## polar orthorhombic (Pca21) Hf₀.₅Zr₀.₅O₂ with La on 6.25% of the cation sites and compensating vacancies on 1.56% of the O sites, stress-free, Hf₁₅Zr₁₅La₂O₆₃ SQS supercell, one configuration
DFT-PBEsol results
remark: not checked against measurements
average high-frequency dielectric constant ε_∞: 5.29

## Pca2₁ HfO₂ with Ce on 6.25% of cation sites, the dopants filling neighbouring cation planes one after another along b, unstrained Hf₃₀Ce₂O₆₄ supercell
DFT-PBEsol results
remark: not checked against measurements
average high-frequency dielectric constant ε_∞: 5.32